DFT results

Compound & Space group & Case & experimental value & Theory & Remark & Ionization potential [eV] \\
\hline
BeZn3S3Se & P3m1 & (11-20) surface, 9.4 Å film & - & GGA-PBEsol & - & 5.82 \\
monoclinic GaInO$_3$ & No. 12 & (1 0 0)-oriented surface, 19.4 Å film & - & GGA-PBE & - & 6.63 \\
orthorhombic GaIn$_2$Sb$_2$As & No. 44 & (1 0 0)-oriented surface, 8.8 Å film & - & DFT-LDA & - & 4.69 \\
monoclinic CdCaCl$_4$ & No. 12 & isolated sheet, 1 layer & - & HSE06@PBE & - & 9.02 \\
Si & Ia-3 & (001) surface, 10.0 Å film, hydrogen-capped & - & HSE03 & - & 4.54 \\
Cs2Se & Pnma & (001) surface, 5.3 Å film & - & r²SCAN & - & 2.26 \\
tetragonal Cd$_4$MgS$_4$Te & No. 119 & (1 0 0)-oriented surface, 8.6 Å film & - & HSE & - & 5.77 \\
monoclinic ZrNa$_4$CO$_6$ & No. 5 & (1 0 0)-oriented surface, 14.0 Å film & - & PBE0@PBE & - & 6.09 \\
rhombohedral TiZnSb$_2$ & No. 160 & isolated sheet, 2 layers & - & optB88-vdW & doubtful & 4.56 \\
monoclinic As$_2$STe$_2$ & No. 8 & (0 1 0)-oriented surface, 5.9 Å film & - & r²SCAN & - & 4.50 \\
PbSnSe$_2$ & - & isolated sheet & - & r²SCAN & - & 4.26 \\
Sn$_2$TiS$_6$ & - & hafnium-on-tin substitution in a sheet, 1 in 6 & - & SCAN & doubtful: the cells may differ in a second way, such as a distortion that only some of them made, so their differences needn't come from the stated change & 6.84 \\
hexagonal Y2O2S & P-3m1 & (11-20) surface, 5.6 Å film & - & GGA-PBEsol & - & 4.20 \\
rhombohedral GeBi$_2$Te$_4$ & No. 166 & isolated sheet, 1 layer & - & r2SCAN+rVV10 & - & 5.39 \\
beta-Ga2O3 & C2/m & (100) surface, 17.9 Å film & - & HSE06@PBE & - & 8.39 \\
cubic aluminium nitride & No. 216 & (1 1 0)-oriented surface, 13.8 Å film & AlN (P63mc): ionisation energy = 9.5 eV (air-exposed epitaxial film, unchanged after sputter and anneal, synchrotron ARUPS) & HSE06@PBE & - & 6.53 \\
GeAsSe & Pnna & sheet, 1 layer & - & r2SCAN+D3(BJ) & - & 5.92 \\
Na2ClBr & R-3m & (11-20) surface, 4.0 Å film & - & DFT-LDA & - & 6.43 \\
wurtzite mercury(II) selenide & - & (11$\bar{2}$0)-oriented surface, 8.9 Å film & HgSe (F-43m): ionisation energy = 5.8 eV (photoelectric threshold) & HSE & - & 5.95 \\
monoclinic ordered Zr$_{0.5}$Ti$_{0.5}$S$_2$ & No. 11 & (0 1 0)-oriented surface, 3.7 Å film & - & GGA-PBEsol & - & 6.16 \\
Ta2O5 & Pmmn & (010) surface, 6.5 Å film & - & vdW-DF-C09 & - & 5.42 \\
orthorhombic ordered Sc$_{0.8}$Al$_{0.2}$N & No. 71 & (0 1 0)-oriented surface, 6.6 Å film & - & HSEsol & - & 4.27 \\
orthorhombic Sb$_3$N$_5$ & No. 63 & (0 0 1)-oriented surface, 15.6 Å film & - & GGA-PBEsol & - & 5.76 \\
chalcopyrite silver gallium ditelluride & - & (1 1 0)-oriented surface, 6.7 Å film & - & HSE06@PBE & - & 5.71 \\